| crystal | theory | result |
|---|---|---|
| dissociation step *Al(C$_2$H$_5$)$_3$Cl → *Al(C$_2$H$_5$)$_2$Cl + *C$_2$H$_5$ on the (110) facet of NiAl terminated by both Al and Ni | harmonic transition-state theory on RPBE//rev-vdW-DF2 | log10 of the forward rate constant in s⁻¹ at 200 °C 9.4; log10 of the forward rate constant in s⁻¹ at 300 °C 10.1; log10 of the forward rate constant in s⁻¹ at 400 °C 10.6; log10(k$_{rev}$/s⁻¹) at 300 °C, per site at unit coverages 5.3 |
| *Ta(NH$_2$)I → *Ta(HI)(NH) on ε-TaN(10$\bar{1}$1) (N-terminated) | harmonic transition-state theory on RPBE//rev-vdW-DF2 | log10 of the forward rate constant in s⁻¹ at 200 °C -10.9; log10 of the forward rate constant in s⁻¹ at 300 °C -6.5; log10 of the forward rate constant in s⁻¹ at 400 °C -3.4; log₁₀ of the backward rate constant k$_b$ (s⁻¹) at 300 °C 7.7 |